Calculated properties

HSE gives Al_In defect near the interface between amorphous Al₂O₃ and the amorphous In₃GaZn₂O₈ beneath it (2.3 Å from interface 1 on the amorphous In₃GaZn₂O₈ side) (remark: one site in one model; a metastable level; this method missed its lab check) a (+2/+1) charge transition level above the a-In₃GaZn₂O₈ VBM of 1.16 eV. TASK gives O-vacancy defect near the interface of an amorphous HfO₂ film on amorphous In₃GaZn₂O₈ (5.0 Å deep in the a-In₃GaZn₂O₈ layer measured from interface 1, bonded to 3 Ga and 1 Zn) (remark: one site in one model; one charge is only metastable; the glass itself may hold the carrier; the defect moves or rebonds away from this site; a lower structure may be missing; the same calculation in HSE06 missed its lab check) a (+2/0) charge transition level above the a-In₃GaZn₂O₈ VBM of 2.36 eV.